Q: What does HSE06 give for a C dangling bond (backed by three Si, a C adatom over a second-layer C) near the interface of SiO2 on the polar faces of 4H-SiC (model 2) (0.4 Å into the amorphous SiO2 from interface 1, the Si face, (0001), of 4H-SiC against SiO2) (remark: one site in one model; this method missed its lab check; includes rebonding)?
A: The optical transition level for charge 0 → +1 above EV of 4H-SiC is 0.71 eV, the E_relax after vertical transition (0 → +1) is 1.82 eV and the mass-weighted structural difference between the equilibrium geometries in charge states +1 and 0 is 2.2 amu^½ Å.